DFT results

PET-MAD-S 1.6 (machine-learned potential) gives BaPtBi (P6_3/mmc) a volume of 32 A^3/atom.
BLYP predicts that RuIr3 (R-3m) has an electronic density of states near the Fermi level (within about 0.2 eV) of 0.939 states/eV per atom and a Fermi velocity averaged over the Fermi surface of 6.424 10⁵ m/s.
MS0 gives MgHfRhGa (F-43m) a calculated energy gap of 0.0 eV.
DFT-PBEsol gives Pt2CuGa (Fmmm) an electronic density of states near the Fermi level (within about 0.4 eV) of 0.258 states/eV per atom.